Calculated properties

* AsNi₆Sb (Cmmm): r2SCAN formation energy -0.1 eV/atom
* MgIn2Se4 (I422): BEEF-vdW formation energy -0.5 eV/atom